First-principles data

## Al(CH3)3 adsorbed on Al/Ni-terminated NiAl(110) precovered with 3.0 Me-amd per nm², 1.64 nm² cell, Me-amd: N,N'-dimethylacetamidinate
r2SCAN+rVV10//rev-vdW-DF2 results
remark: the same calculation in rev-vdW-DF2 missed its lab check on clean surfaces; the clean surface's cell may differ in width; it binds differently on the clean surface
weakening of adsorption relative to the clean surface (positive if weaker): 0.57 eV

## bare Ge(100), with buckled dimers (p(2×2)), reaction InMe2* → InMe* + Me* (further dissociation; following InMe3 → InMe2* + Me*; the grafted In is bonded to two Ge of the surface), 1.28 nm² cell
rev-vdW-DF2//r2SCAN+rVV10 results
remark: not checked against measurements
activation barrier: 0.33 eV
backward reaction barrier: 0.97 eV

## the aqueous cleavage of the Ge-Si bond of GeH2F-SiH3 (a cluster model of SiGe) by HF2⁻, 3 further explicit waters, etchant at 1 mol/L, a second alternative to the lowest path found, associative path
DLPNO-CCSD(T)/CBS//B3LYP-D4 plus ωB97M-V/SMD solvation results
remark: this method missed its lab check; rough, as a constrained structure stands in for a saddle; ωB97M-V's barriers for Ge and SiGe are far above those from measured etch rates
free energy of activation ΔG_act (25 °C, max. rise from reactants or any prior minimum): 168.6 kJ mol⁻¹

## the reaction Zn(Me-amd)* → Zn* + Me-amd* on Co(0001), Me-amd: N,N'-dimethylacetamidinate
rev-vdW-DF2 results
remark: this method puts whole depositions too far uphill
reaction energy at infinite separation of the adsorbed species: -0.47 eV

## Ti on W's site in free-standing monolayer WSe2 (2H) under 2% biaxial tension
HSE06 results
remark: not checked against measurements
neutral-state formation energy with hcp titanium and body-centred cubic tungsten as the reference phases: -0.92 eV

## reaction Hf(Cp)* + H* → Hf* + CpH* on Hf/N-terminated HfN(100)
harmonic transition-state theory on RPBE//rev-vdW-DF2 results
remark: a lower minimum lies just before the saddle; only an estimate, as no saddle converged
log10(kf/s⁻¹) at 200 °C, per site at unit coverages: -18.2
log10(kf/s⁻¹) at 300 °C, per site at unit coverages: -12.8
log10(kf/s⁻¹) at 400 °C, per site at unit coverages: -9.0

## the gas-phase dissociative electron attachment e⁻ + TiH(NHMe)3 → Ti(NHMe)3 + H⁻
CCSD(T)//ωB97X-D3(BJ) results
remark: not checked against measurements
0 K thermochemical limit for the reaction: 2.16 eV

## Al(CH3CH(CH2)CH3)2(ethylcyclopentadienyl) adsorbed on Al/Ru-terminated RuAl(110)
rev-vdW-DF2 results
remark: an adsorbate's ring lies on the surface, and has nearly left its metal; some starts fell apart, so it may be short-lived
minimum Al-Al bond length between adsorbate and surface: 2.62 Å
d(Al_ads–Ru_surf), shortest: 2.62 Å
d(C_ads–Ru_surf), shortest: 2.20 Å
d(H_ads–Ru_surf), shortest: 1.95 Å
d(C_ads–Al_surf), shortest: 2.52 Å
largest Al-C bond length inside the adsorbate: 2.07 Å

## gaseous Ir(hfac)(C2H4), name: (ethylene)(hexafluoroacetylacetonato)iridium
binary-encounter-Bethe (BEB) theory on G0W0 levels//ωB97X-D3(BJ) results
remark: not checked against measurements
total electron ionization (EI) cross-section maximum: 31.2 Å²
E(σ_max) for electron-impact ionization: 90 eV

## Pca2₁ Hf0.5Zr0.5O2 with Sc on 9.38% and V on 9.38% of the cation sites, zero stress, single Hf13Zr13Sc3V3O64 SQS, single domain, axis 1 ∥ long axis, axis 3 ∥ P (fluorite reference)
LDA results
remark: not checked against measurements; functionals disagree widely
piezoelectric coefficient e33: -1.63 C m⁻²

## zinc-blende SiGe (F-43m), S on Si's site, an ordered alloy, charge +1, spin 1/2, about Td symmetry, nucleus: Ge with 4 Si at 2.40 Å, 6.69 Å from the atom with the most spin, mean of 12 alike
PBEsol on HSE06 geometries results
Voronoi spin population of the atom: 0.001 electrons

## Ge–O bond cleavage in Ge(OH)3-OSiH3, a cluster model of oxidized SiGe, via acidic hydrolysis with H3O⁺ in aqueous solution, +1 explicit H2O, [etchant] = 1 M, associative route
ωB97M-V/SMD//B3LYP-D4 results
remark: this method missed its lab check; with so few waters the separated reactants lie too high, so the etchant seems too reactive
electronic energy of the reactant complex relative to the isolated reactants: -40.0 kJ mol⁻¹
Eel(TS1) − Eel(separated reactants) for Ge–O bond formation with H transfer: -12.1 kJ mol⁻¹
electronic energy of the first intermediate (adduct) relative to the separated reactants: -14.0 kJ mol⁻¹
electronic energy of the second transition state (hydrogen transfer) with respect to the isolated reactants: -14.3 kJ mol⁻¹
E_elec rel. to isolated reactants (2nd intermediate, adduct): -21.0 kJ mol⁻¹
third-transition-state electronic energy ΔE measured from the isolated reactants (Ge–O bond scission accompanied by H transfer): 0.0 kJ mol⁻¹

## clean wurtzite ZnO(10-10), surface Zn atom (bonded to 4 O, and to Ti of the adsorbate; 1.4 Å below the adsorbate-free surface's top heavy atom) beside the adsorbed product of the step Ti(OiPr)4 → Ti(OiPr)3* + OiPr*, surface coverage 0.75 nm⁻²
r2SCAN ΔSCF on r2SCAN+rVV10 geometries results
remark: its lab check passed, but had no case like this; the product may have lower forms
zinc 2p3/2 core-electron binding energy shift (ΔCEBE) from the same level in the substrate: 0.70 eV
Zn 2p3/2 initial-state shift vs. the substrate line: 0.99 eV
final-state component of the Zn 2p3/2 CLS (referenced to the substrate line): -0.29 eV

## bare (0001) facet of β-phase Si3N4, band of the antisymmetric C-H stretch of CH3 bonded to Si (the lower in wavenumber of 2 such; one mode per cell) at the reacting site after the step SiMe3(NMe2) → SiMe3* + NMe2*, supercell cross-section 1.5 nm²
r2SCAN+rVV10 results
remark: such values missed their lab check in r2SCAN+rVV10; the product may have lower forms
ν̃_harm: 3083 1/cm
anharmonic wavenumber estimated from a Morse potential: 2958 1/cm
harmonic vibrational frequency upon H-to-D isotopic substitution: 2278 1/cm

## polar orthorhombic (Pca21) HfO2 with Gd on 6.25% of the cation sites and compensating vacancies on 1.56% of the O sites, clamped to the polar phase's (111) plane at +2% biaxial strain, in its own lowest orientation, one quasi-random Hf30Gd2O63 cell
LDA results
remark: not checked against measurements
energy relative to the polar o-phase (Pca2_1) film: 0.0 meV per formula unit

## hexagonal La2O3, yttrium-aluminum pair (Y_La–Al_La), charge -1, spin 1/2, about Cs symmetry, nucleus: O with 1 Y at 2.20 Å and 3 La at 2.34 to 2.43 Å, 2.2 Å from the atom with the most spin, mean of 2 alike
HSE06 results
principal component of A(¹⁷O) with the smallest absolute value: 0.71 MHz
oxygen-17 hyperfine interaction tensor eigenvalue with the middle absolute value: 0.84 MHz
¹⁷O HFC principal value Aii (greatest in magnitude): -12.1 MHz
core contribution to the ¹⁷O Fermi contact term: 3.12 MHz

## the transition state in the aqueous cleavage of the Ge-Si bond of Ge(OH)-Si at a corner of a ten-atom cage cut from silicon and capped with H, as on a (111) face, with Si elsewhere (a cluster model of SiGe) by HF, 3 further explicit waters, etchant at 1 mol/L, direct path with no adduct; at this point: Ge-F forms, Ge-Si breaks and 4 H transfers
ωB97M-V/SMD//B3LYP-D4 results
WBI of the Ge–Si bond to the leaving group: 0.04
net atomic charge of the germanium centre from intrinsic atomic orbitals: 0.88 e
leaving Si atom charge (IAO): -0.24 e
Wiberg bond order (WBO) of the forming germanium–fluorine bond: 0.60

## monoclinic ZrO2, hafnium-aluminum pair (Hf_Zr–Al_Zr), charge 0, spin 1/2, about C1 symmetry, nucleus: Zr with 7 O at 2.05 to 2.32 Å, 2.32 Å from the atom with the most spin
PBEsol on HSE06 geometries results
remark: a lower, rearranged state exists; the isotropic part lacks core polarization
⁹¹Zr anisotropic hyperfine coupling constant b (A∥ = a + 2b): 0.42 MHz

## perovskite SrZrO3 with 1 La and 1 Li both substituting for Sr per 8 formula units, lowest-energy configuration found, zero stress, space group Pm, pseudocubic axes a ≤ b ≤ c, single-domain response at 0 K and constant strain
PBEsol results
remark: not checked against measurements; the cell is polar, so this may be a frozen ferroelectric's response
εr along a between E = −1 and +1 MV/cm: 42.0
induced polarization P_ind (1 MV/cm, E ∥ a, stiffer sense): 3.53 μC/cm2
energy stored per unit volume at 1 MV/cm along a, in the less easily polarised sense: 1.75 J/cm³
induced polarization along the a axis at 1 MV/cm for the softer field polarity: 3.72 μC/cm2
Wst (1 MV/cm, E ∥ a, softer sense): 1.87 J/cm³

## AlPt (P2_13), self-supporting film (orientation (110), thickness 3.1 nm), 54-layer slab, Al-terminated on both sides, surface layer 0.65 Å above the next Al/Pt layer before relaxation
PBEsol on rescaled r2SCAN geometries results
remark: not checked against measurements
formation energy per atom relative to the parent bulk crystal at 0 K: 0.117 eV per atom
effective surface energy γ_eff at 0 K (excess energy per nominal area): 2.01 J/m²

## sapphire (Al2O3), zirconium-yttrium pair (Zr_Al–Y_Al), charge -1, spin 1, about C1 symmetry, nucleus: Y with 6 O at 2.10 to 2.30 Å, part of the defect, 2.7 Å from the atom with the most spin
HSE06 results
remark: hardly checked against measurements for such a metal; the orbital term is left out, and may be large; the isotropic part lacks core polarization
A_iso(⁸⁹Y): -10.2 MHz
anisotropic ⁸⁹Y hyperfine parameter b (A∥ = a + 2b): -2.96 MHz

## *MoO2I2 → *MoOI2 + *O on Mo(110) predosed with aluminum to 14.3 atoms nm⁻², cell cross-section 1.12 nm^2
rev-vdW-DF2 results
remark: this method missed its lab check on clean surfaces' barriers
ETS relative to the gas-phase reactant: -3.60 eV
TS energy shift, covered minus clean surface, gas-referenced: 2.26 eV

## bare m-HfO2(-111) surface, Cl atom (in Cl5W; bonded to W; Cl-W 2.26 Å; one of 2 alike) of reacted WCl6 (split into Cl5W (on Hf and O) and Cl (on Hf)), surface coverage 0.76 nm⁻²
r2SCAN+rVV10 results
remark: other products may be lower
height relative to the topmost heavy atom of the surface before adsorption: 3.4 Å

## TiAl3 (I4/mmm), isolated [100] nanowire with a diameter of 1.58 nm, made, D0₂₂ structure, 48 atoms per repeat, Al36Ti12
r2SCAN results
remark: this method missed its lab check on elements' work functions; magnetic here, unlike the bulk, perhaps spuriously
workfunction ϕ: 4.07 eV

## CO decomposition (CO* → C* + O*) on Si-terminated NbSi2(10-12) predosed with 13.7 Si per nm², cell cross-section 1.53 nm^2
optB88-vdW//rev-vdW-DF2 results
remark: the same calculation in rev-vdW-DF2 missed its lab check on clean surfaces' barriers; the surface itself rearranges; the layer has a lower arrangement that the search missed
Ea from the adsorbed reactant: 0.75 eV

## amorphous indium-gallium oxide (1:2 In:Ga), Ga atom (bonded to 4 O; to 5 O without the defect; 2.40 Å from the defect) at an O vacancy (charge 0; the missing O was bonded to 1 In and 2 Ga; nearest metals Ga at 1.5 Å, In at 1.9 Å, Ga at 2.4 Å, In at 3.2 Å and Ga at 3.6 Å)
r2SCAN results
remark: not checked against measurements; a learned potential made the glass; with the core hole its sign may differ
initial-state Ga 1s core-level shift (CLS) from the mean Ga binding energy in the defect-free film: -0.04 eV
ΔEB(Ga 1s, initial state) with respect to the same site in the defect-free cell: 0.01 eV

## O/TiN(100) at a coverage of 11.2 atoms/nm² on the initially bare surface, recoil ejection of Ti from the surface, Ti given momentum along the outward surface normal, 1 Ti-N and 4 Ti-O bonds to the rest of the surface, Δz = 0.42 Å below the highest atom, 0.71 nm² cell, 0 K
r2SCAN results
Ti–N distance (bond to the surface, before recoil): 1.87 Å
mean titanium-oxygen bond length to the surface before the kick: 1.95 Å
q(Ti) of the kicked atom (Bader partitioning, before recoil): 2.14 e
mean Bader charge on the bonded N neighbors before the kick: -1.31 e
mean Bader charge on the bonded O neighbors before the kick: -1.13 e

## B+Gd co-substituted AlN in the zinc blende structure (cation site fractions: B 16.7%, Gd 16.7%), relaxed lattice parameters and positions (zero stress), one Al32B8Gd8N48 SQS, no configurational averaging
r2SCAN+rVV10 results
cell volume normalised by the number of cation sites: 21.76 Å³

## reaction Ir(C2H4)2(Cp)* → Ir(C2H4)(Cp)* + C2H4* on Ir(111) precovered with 5.0 O per nm², cell cross-section 1.61 nm^2
r2SCAN+rVV10//rev-vdW-DF2 results
remark: the same calculation in rev-vdW-DF2 missed its lab check on clean surfaces' barriers; any barrier to entering the layer is left out
ETS relative to the gas-phase reactant: 0.04 eV

## GaAs(110) slab, initially bare, with O surface coverage of 17.7 atoms per square nanometre, removal of one surface atom as Ga(g), 1.35 nm^2 surface supercell
rev-vdW-DF2//r2SCAN+rVV10 results
remark: not checked against measurements; a rebuilt layer, which a real surface needn't reach; an upper bound
energy of removal at the most favourable site found, using surface ligands where any are needed: 5.87 eV

## CdI2-type HfS2, copper-for-hafnium substitution
r2SCAN+rVV10 with HSE06 band edges results
remark: a lower state may be missing; this method missed its lab check on levels
ZPL for capture of a valence-band hole (initial charge state -2): 0.96 eV
reorganization energy for hole capture by the q = -2 defect: 0.54 eV
mean phonon energy ħω for hole capture at q = -2: 19 meV
lower-bound estimate of the Huang–Rhys parameter S for hole trapping in charge state -2: 28.7
classical nonradiative hole-trapping barrier (defect charge -2 before capture): 0.08 eV
PL band width W(300 K) for hole capture by the -2 state: 0.40 eV

## gaseous AlCl(AsH3), name: (arsine)chloroaluminium
G0W0@ωB97X-D3(BJ)//ωB97X-D3(BJ) results
electron binding energy of occupied level 1, numbered downward from the highest with degenerate levels taken together: 8.6 eV